Computed values

formula  space group  system  theory  remark  result
zinc-blende ZnSe  F-43m  Sn-on-Se substitution  G₀W₀@r2SCAN + r2SCAN relaxation energies  an unsure finite-size correction; may be too deep; the host's gap may be too narrow; a doubtful quasiparticle; not converged with the cell's size; not checked against measurements  (2+/4+) charge transition level above the VBM 0.51 eV
Ge(100)-(2×1), with one SH and one H on each dimer, and every SH on the same side of the row  -  band of the bend of SH bonded to Ge (4 modes per cell), 1.3 nm² cell  r2SCAN+rVV10  -  intensity-weighted band center in the harmonic approximation 730 1/cm; harmonic wavenumber with deuterium substituted for hydrogen 531 1/cm
α-germanium telluride  -  Si-on-Te substitution  DD-RSH-CAM + a hydrogenic model with r2SCAN's band mass  spin-orbit coupling matters here, and is left out; this method missed its lab check  acceptor ionization energy (-/0) 0.00 eV; (-/0) charge transition level below the CBM 0.55 eV; (2-/-) charge transition level above the VBM 0.00 eV; (2-/-) charge transition level below the CBM 0.55 eV
the reaction AlClI2* → AlClI* + I* on Al/Ir-terminated IrAl(110)  -  -  optB88-vdW//rev-vdW-DF2  this method puts whole depositions too far uphill  reaction energy with each species adsorbed separately 0.04 eV
Ti(NH)Br adsorbed on the N/Ti termination of TiN(100)  -  -  r2SCAN+rVV10//rev-vdW-DF2  the same calculation in rev-vdW-DF2 missed its lab check  E_form using solid Ti and HBr, NH3 and H2 gases as references -2.84 eV
gas-phase dissociative ionization e⁻ + RhMeCl2 → RhCl2⁺ + CH3 + 2 e⁻  -  -  r2SCAN-D4//ωB97X-D3(BJ)  not checked against measurements; a ground state's spin is unsure  thermodynamic energy threshold E_thr at 0 K 11.79 eV
O vacancy close to the Si(001)/Si4O5N2 interface  -  0.3 Å into the amorphous Si4O5N2 from interface 1, total charge 0, reaction: Si-Si + HF → Si-F + H-Si  HISS  one path at one site in one model; not checked against measurements  apparent activation energy relative to the separated neutral site and gas-phase HF 1.43 eV; final-state energy relative to the isolated neutral site and gas-phase HF -1.66 eV
[Ag(H2O)5]⁺(aq) + I⁻(aq) ⇌ [AgI(H2O)](aq) + 4 H2O  -  -  r2SCAN-D4/SMD//B3LYP-D4 with no outer waters  the same calculation in ωB97M-V/SMD missed its lab check; the method's mean absolute error on like measurements is 8.8 log units; a structure keeps a stray imaginary mode  common logarithm of the equilibrium binding constant at 25 °C 13.8
SiCl4 adsorption complex on hydroxylated α-Al2O3(0001) (5.1 terminal OH/nm², 5.1 bridging OH/nm²)  -  coverage 0.73 × 10¹⁴ cm⁻², molecular state  r2SCAN+rVV10  at best metastable, as a reacted form is lower in r2SCAN+rVV10  net Bader charge of the adsorbate 0.00 e; shift in the local vacuum level above the surface upon adsorption 0.57 eV
alpha-GeSe  Pnma  interstitial O  HSE06  -  r_min(O–Ge), charge state q = 0 1.74 Å; r_min(O–Ge), charge state q = -2 1.89 Å
wurtzite Ga0.75Sc0.25N alloyed with La at 4.17% of the cation sites  -  zero external stress, random alloy modelled by one Ga34Sc12La2N48 SQS  r2SCAN  not checked against measurements  thickness coupling coefficient kt² 7.3 %
hydroxylated (101) surface of α-cristobalite SiO2, 4.9 OH nm⁻², all single silanols  -  reaction O-InMe2* + O3 → O-InMe(CH2-OOOH)* (oxidant's insertion; following O-H* + InMe3 → O-InMe2* + CH4; the grafted In is bonded to one O and one OH of the surface), A = 1.63 nm² per surface cell  r2SCAN+rVV10  -  change in the transition-state energy on including ZPE, versus separated reactants -0.14 eV; zero-point energy correction to the reaction energy from the separated reactants to the product 0.15 eV
wurtzite AlN co-doped with Li (2.08% of cation sites) and Hf (4.17% of cation sites)  -  zero external stress, random alloy modelled by one Al45Hf2LiN48 SQS  r2SCAN+rVV10  -  piezoelectrically stiffened longitudinal sound velocity along the c axis 10.07 km/s
the gas-phase dissociation InH3(OMe2) → InH3 + Me2O  -  -  r2SCAN-D4//ωB97X-D3(BJ)  not checked against measurements  BDE at 0 K 0.59 eV
elementary step cyclo-C5* → CCCCC* on the Rh(211) surface  -  ring-C5: a ring of bare carbon atoms  harmonic transition-state theory on r2SCAN+rVV10//rev-vdW-DF2  the same calculation in rev-vdW-DF2 missed its lab check on barriers; the slab's lower magnetic state isn't used  base-10 logarithm of the reverse reaction rate constant in s⁻¹ at 300 °C -5.8
surface step NH3* + O* → NH2* + OH* on the (111) face of nickel  -  -  rev-vdW-DF2  not checked against measurements  reaction energy with each species adsorbed separately 0.24 eV
AlH(CH3)2 + CH3 → Al(CH3)2 + CH4 (abstraction, gas phase)  -  -  PW6B95-D3(BJ)//ωB97X-D3(BJ)  -  enthalpy of reaction at 298 K -89.1 kJ/mol
w-GaN with 18.8% Si and 6.25% compensating vacancies on the cation sublattice  -  unstressed single-domain crystal, disorder represented by a single Ga36Si9N48 quasirandom cell  PBEsol  the same calculation in r2SCAN+rVV10 missed its lab check  d33 piezoelectric coefficient 3.0 pm/V; d31 piezoelectric coefficient -1.6 pm/V; d15 piezoelectric coefficient -3.3 pm/V; substrate-clamped piezoelectric response d33,f along c 2.28 pm/V
Mn + Pd system (two neutral atoms in free space)  -  pair energy minus the sum of the isolated-atom energies, lowest state found  scalar-relativistic CCSD(T)  not checked against measurements  interaction energy at a separation of 0.3 Å 7496.4 eV; interaction energy at a separation of 0.35 Å 5034.7 eV; interaction energy at a separation of 0.4 Å 3506.2 eV; interaction energy at a separation of 0.45 Å 2512.0 eV; interaction energy at a separation of 0.5 Å 1850.2 eV; interaction energy at a separation of 0.6 Å 1012.6 eV
Cl loss from SnCl2I2⁺ to give SnClI2⁺ in the gas phase  -  -  ωB97M-V//ωB97X-D3(BJ)  not checked against measurements  0 K dissociation energy 1.77 eV
amorphous form of InGaZnO4  -  O atom (bonded to 2 In and 2 Ga; 3.98 Å from the defect) at interstitial H (charge -1; as a hydroxyl; nearest metals Ga at 2.4 Å, Zn at 2.6 Å, In at 2.8 Å, Ga at 3.1 Å and Zn at 3.3 Å)  HSE06 on r2SCAN geometries  such values missed their lab check; a learned potential made the glass; metals trap two of the electrons, and in HSE06 such forms are almost never as stable as charge +1; includes a lasting rearrangement of the glass  ¹⁷O quadrupolar coupling constant C_Q -1.56 MHz
CH3CH2CH2* → CH3CHCH2* + H* on the Si-terminated tetragonal MoSi2(112) surface  -  -  harmonic transition-state theory on RPBE//rev-vdW-DF2  the barrier may be too low, as DFT didn't follow the whole path  log₁₀ of the forward rate constant kf (s⁻¹) at 200 °C -5.0; log₁₀ of the forward rate constant kf (s⁻¹) at 300 °C -1.8; log₁₀ of the forward rate constant kf (s⁻¹) at 400 °C 0.5; log10 of the reverse rate constant in s⁻¹ at 300 °C, per site at unit coverages 1.5
dissociation of adsorbed CH3C(C)CHCC to adsorbed CH3C(C)CHC and C on the Ru(0001) surface with atomic oxygen preadsorbed at a coverage of 11.8 nm⁻²  -  in-plane cell area 1.02 nm²  rev-vdW-DF2  -  length of the breaking C-C bond at the TS 2.05 Å; imaginary frequency of the transition state (magnitude, rigid slab) 380 1/cm; net atomic Bader charges summed over the adsorbate in the transition state -0.78 e; ZPE difference between transition state and initial state -0.07 eV
amorphous oxide with a metal composition of In:Ga:Zn = 3:2:1  -  In atom (neighbours O at 2.11, 2.15, 2.17, 2.23 and 2.25 Å; H at 1.93 Å; nearest metal In at 3.09 Å; 1.93 Å from the defect) at an O vacancy holding one H (charge +1; as H on metal; the missing O was bonded to 2 In and 2 Ga; nearest metals Ga at 2.1 Å, In at 2.2 Å, In at 2.2 Å, Ga at 2.4 Å and In at 3.5 Å)  LAK on r2SCAN geometries  such values missed their lab check, which had only other elements; a learned potential made the glass  ¹¹⁵In NMR quadrupolar coupling parameter C_Q 79 MHz; quadrupole asymmetry parameter η 0.85
gas-phase protolysis MoH2Cp2 + CH3OH → MoH2(CH3O)Cp + CpH  -  -  r2SCAN-D4//ωB97X-D3(BJ)  the same calculation in ωB97M-V missed its lab check on activation energies; the saddle lies below the separated products  activation enthalpy at 298 K relative to the separated reactants on the singlet surface 126.2 kJ/mol
aqueous Si(GeH3)(OH)2-GeH3 + HF + H3O⁺ reaction (Si–Ge cleavage, SiGe cluster model)  -  associative reaction path, 1 M etchant as a preformed complex, 3 added explicit waters  ωB97M-V/SMD//B3LYP-D4  this method missed its lab check; the change with temperature is unreliable; ωB97M-V's barriers for Ge and SiGe are far above those from measured etch rates  ΔG‡ at 80 °C (maximum rise in G from the reactants or any prior minimum) 80.7 kJ/mol; log10 of the Eyring rate constant per bond (s⁻¹) at 80 °C and 1 M preassociated etchant 0.9
an extra H atom in amorphous Pd80Si20  -  in one cell, at the most stable site, with nearby atoms Pd 1.78, Pd 1.81, Pd 1.85, Pd 1.87 Å away, without zero-point energy  PBEsol on rescaled r2SCAN geometries  the same calculation in r2SCAN missed its lab check on diffusion barriers; a learned potential made the glass  incorporation energy per atom at the most stable site (H2 gas reference) -0.33 eV
W(110) bearing 3.5 terrace F per nm²  -  etch step *WOF + *F → WOF2(g) (the W is an adatom, and takes F from the terrace), surface area of 1.13 nm² per cell  r2SCAN+rVV10  not checked against measurements; a structure isn't fully relaxed; its electronic state is in doubt; the open-shell product is less sure  energy of reaction with the products at infinite separation 5.66 eV; reaction energy of the product desorption step 5.12 eV
amorphous MoO3 with 4.1 OH/nm² (model of the native oxide on Mo)  -  bis(2,4-dimethylpentadienyl)ruthenium adsorbed, A = 1.46 nm² per cell  rev-vdW-DF2//r2SCAN+rVV10  not checked against measurements; a structure isn't fully relaxed; includes a surface proton's move; its electronic state is in doubt; one patch of a glass that a learned potential made  energy of molecular adsorption, with negative values meaning bound -1.34 eV
β-Si3N4(0001) (NH2: 6.0 nm⁻², NH: 6.0 nm⁻²)  -  etch step (*N)2(*NH)Si(CH3) + HF(g) + H2O(g) → (*N)2(*NH)SiF + CH4(g) + H2O(g) (HF replacing CH3, with H2O as the proton's relay), simulation cell of 1.50 nm²  rev-vdW-DF2//r2SCAN+rVV10  r2SCAN+rVV10 missed its lab check on barriers  activation energy from the adsorbed state 1.90 eV; barrier height relative to the separated reactants 0.67 eV; ΔE‡_rev (from an intermediate) 2.88 eV
a-GaZnO (Ga:Zn = 2:1)  -  Ga atom (bonded to 4 O; 3.41 Å from the defect) at interstitial H (charge +1; as a hydroxyl; nearest metals Zn at 2.2 Å, Zn at 2.4 Å, Zn at 2.5 Å, Ga at 2.7 Å and Zn at 2.9 Å)  HSE06 on r2SCAN geometries  such values missed their lab check; a learned potential made the glass  C_Q (e²qQ/h) of ⁷¹Ga -15.3 MHz
zinc-blende cadmium sulfide  -  Zr-on-Cd substitution  DD-RSH-CAM  -  ZPL energy for hole capture by the +1 charge state 2.26 eV; lattice relaxation energy for hole capture by the +1 charge state 0.47 eV; mean phonon energy ħω for hole capture at q = +1 37 meV; lower limit of the Huang-Rhys parameter for hole capture at q = +1 12.7; classical barrier for nonradiative hole capture in charge state +1 1.72 eV; emission peak energy for radiative hole capture in charge state +1 1.79 eV